Calculated properties

When Cs2MnCrO4 (space group C222_1, orthorhombic) is calculated with DFT-PBE, the V/N is 19.4 Å³/atom.
We ran r²SCAN+U on Ra3Sr2Fe3O12 (space group R3, rhombohedral) and found that its magnetic moment per atom is 0.00 μB/atom.
We ran DFT-r2SCAN on HfTiNi2Ir4 (space group I4/mmm) and found that its ρ is 16.52 g/cm^3, its energy above the lowest-energy combination of other phases is 27 meV per atom, its cohesive energy Ec is 6.79 eV/atom and its electronic DOS g(EF) is 0.59 per eV per atom.
We ran r²SCAN+U on Ba2CrAmO6 (space group Fm-3m, cubic) and found that its ρ is 7.82 g/cm^3.